DFT results

formula & symmetry & system & functional & result \\
\hline
VRhAu & I4mm, no. 107 & - & N12 & calculated band gap 0.00 eV \\
Ag3TeS3F & R3m & - & r2SCAN meta-GGA & elastic constant C13 35.65 GPa; elastic constant C33 45.90 GPa; elastic constant C44 2.25 GPa; Poisson's ratio (Hill average) 0.448; longitudinal speed of sound in a polycrystal 3.080 km/s; transverse speed of sound in a polycrystal 0.946 km/s \\
TlInB2O6 & R-3, no. 148 & - & r2SCAN meta-GGA & electron effective mass 0.46 electron masses \\
HfAu4Ag & C2/m, no. 12 & - & vdW-DF-cx & density of states within about 0.2 eV of the Fermi level 0.427 states/eV per atom \\
VCu & P4/mmm, no. 123 & fixed VRh cell & PET-OMat-S (machine-learned potential) & shear modulus (Hill average) 37.17 GPa; Young's modulus (Hill average) 100.6 GPa; elastic constant C11 128.2 GPa; elastic constant C12 92.87 GPa; elastic constant C13 118.0 GPa; elastic constant C33 160.4 GPa \\
Zr8Cu2FeNi & P422 & - & r2SCAN meta-GGA & density of states within about 0.4 eV of the Fermi level 1.166 states/eV per atom \\
Ca4Hf3O10 & I4/mmm, no. 139 & - & HSE06 hybrid DFT & volume 13.7 Å³ per atom \\
PdNi2Si2 & I4/mmm, no. 139 & at p = 4 GPa & DFT (PBEsol) & density of states within about 0.2 eV of the Fermi level 0.585 states/eV per atom \\